Calculations on the band of the C-H stretch of CH bonded to two C and Hf (10 modes per cell) at the reacting site after the step O-H* + HfCp2Cl2 → O-Hf(C5H5)2Cl* + HCl on hydroxylated α-cristobalite SiO2(101) (single silanols, 4.9 OH/nm²) (1.6 nm² supercell) with r2SCAN+rVV10 (remark: such values missed their lab check in r2SCAN+rVV10; the product may have lower forms) yield an intensity-weighted average harmonic wavenumber of 3232 cm^-1, a Morse-corrected vibrational frequency of 3108 cm^-1 and a harmonic vibrational frequency upon H-to-D isotopic substitution of 2394 cm^-1.

Calculations on the band of the rock of NH2 bonded to Si (3 modes per cell) at the reacting site before the step N-H* + Mo(NtBu)2(NMe2)2 → N-Mo(NtBu)2(NMe2)* + HNMe2 on β-Si3N4(0001) with 6.0 NH2 and 6.0 NH per nm² (1.5 nm² cell) with rev-vdW-DF2 (remark: such values missed their lab check in r2SCAN+rVV10) yield an intensity-weighted average harmonic wavenumber of 862 cm^-1.

With PBEsol at r2SCAN's lattice, we obtain for a native C interstitial next to a native C interstitial in 4H-carborundum (4H polytype, charge +1, Cs symmetry, local vibrational mode: the 3rd highest of 4, shared by the defect's C and C) an ω_harm of 1198 cm^-1.

With RPBE at r2SCAN's lattice, we obtain for a substitutional N impurity at the As site next to a vacancy on the Ga sublattice in cubic gallium monoarsenide (charge -1, C3v symmetry, local vibrational mode: the highest of 2, 2-fold degenerate) (remark: the ground state's spin is unsure; the cell may be too small) a harmonic vibrational frequency (64-site supercell, single k-point) of 592 cm^-1.